Computed values

Formula; System; Theory; Remark; Result
clean Ru(0001); reaction Ir(MeCp)(chd) → Ir(chd)* + MeCp* (Ir(MeCp)(chd) = (1,3-cyclohexadiene)(methylcyclopentadienyl)iridium), supercell area of 1.01 nm²; optB88-vdW//r2SCAN+rVV10; "r2SCAN+rVV10 missed its lab check on barriers; a higher saddle may lie on the way; crowded by its periodic images"; transition-state level, with the zero of energy at the separated reactants -2.89 eV
dehydrated surface of amorphous SiO2 bearing strained, exposed Si centers and 1.4 free OH groups per square nanometer; "reaction Mo(PhEt)2 → Mo(PhEt)* + PhEt (with further changes of bonds; Mo(PhEt)2 = bis(ethylbenzene)molybdenum), at a gas pressure of 10 Pa, in a 1.45 nm² simulation cell"; transition-state theory on optB88-vdW//r2SCAN+rVV10; "not checked against measurements; one patch of a glass that a learned potential made; other bonds change too; the slab has a lower form"; "−kB d ln k_des/d(1/T) of the gaseous product at 250 °C 0.78 eV; 250 °C desorption rate constant of the gaseous product, as log10(k/s⁻¹) 10.6"
a-HfO2 with 6.7 F/nm²; reaction F* + HfCl4 → Cl* + HfFCl3, at a gas pressure of 10 Pa, in a 1.19 nm² simulation cell; transition-state theory on ωB97M-V//r2SCAN+rVV10; "r2SCAN+rVV10 missed its lab check on sticking probabilities; includes a rearrangement of the surface; one patch of a glass that a learned potential made; the product can fall back, so it assumes a further step that takes 1 s; the saddle may be that of another motion; the slab has a lower form"; "base-10 logarithm of the per-site net rate in s⁻¹ at 150 °C, assuming no competing reactions -2.3; base-10 logarithm of the per-site net rate in s⁻¹ at 250 °C, assuming no competing reactions -0.8; base-10 logarithm of the per-site net rate in s⁻¹ at 350 °C, assuming no competing reactions 2.2; base-10 logarithm of the per-site net rate in s⁻¹ at 450 °C, assuming no competing reactions 3.8"
bare TiN(100); "reaction Mo(CO)6 → Mo(CO)5* + CO* at a full inhibitor layer of thiophene (bound by thiophene → C4H3S* + ½ H2; 3.9 per nm²), less one molecule per cell,, 1.78 nm² cell, gas at 10 Pa"; transition-state theory on r2SCAN+rVV10; "not checked against measurements; other bonds change too; the inhibitors move aside, over an unknown barrier; with estimated vibrations"; common logarithm of the rate coefficient for the reverse process (per second) at 250 °C 5.4